At the LAK level, Mg6SnO8 (Fm-3m) (biaxially strained by -1.5% in the (001) plane) shows a calculated band-gap energy of 4.99 eV.

At the HSEsol+SOC level, La4FeCuCo2Ge8 (Cm) (7.5 GPa) shows a calculated band-gap energy of 0.00 eV.

According to HSE, CsLiGeF6 (P312) has a calculated band-gap energy of 8.47 eV.

According to mTASK, AuCl3 (P21/c) (+1% (001) biaxial strain, out-of-plane dimension fixed) has a calculated band-gap energy of 2.14 eV.

At the HSEsol level, IrIn4 (Im-3m) shows a calculated band-gap energy of 0.00 eV.

According to r²SCAN, ordered CdSe0.75Te0.25 (R3m) has a calculated band-gap energy of 0.49 eV.

At the HSE level, VNi4Si5 (P3m1) (in the unit cell of VPt4Si5) shows a calculated band-gap energy of 0.00 eV.

According to HSE, CdHg7S6Se2 (P3m1) has a calculated band-gap energy of 0.17 eV.